- wurtzite GaN (P63mc), Fe on Ga's site next to Sn on Ga's site, net spin 5 μB at charge +1 and 4 μB at charge 0, in a metastable form at charge 0: DFT (r2SCAN) (remark: such energies were too low in their lab check) vertical photoionization energy (electron release from charge 0) 0.82 eV, vertical emission energy if radiative (hole capture at charge 0) 1.55 eV